First-principles data

- Sr$_4$Al$_2$Ge$_2$AsP [Pm, #6]: mTASK calculated band gap 0.9 eV
- BaSrZr$_2$O$_6$ [Imm2, #44], -1% strain applied along the [100] axis: GGA-PBEsol (remark: doubtful) hole mass (harmonic mean over directions) 2.420 m_e